Calculated properties

* defect chalcopyrite Al₂CdTe₄ in I-4, tetragonal, Al self-interstitial (Alᵢ), optimal growth conditions for forming the defect: r²SCAN+rVV10 with HSE06 band edges (remark: further charges may be stable) energy of defect formation with the Fermi level at the gap centre 2.05 eV
* Ni₂CaP₂ in I4/mmm, tetragonal, (103) surface, Ni termination above P: r2SCAN displacement of surface nickel atoms away from the middle of the slab -0.35 Å